According to PBEsol, CaNaAuGeS4 (#5) has an avg. NN distance at the Na site (2 neighbors) of 2.760 angstrom.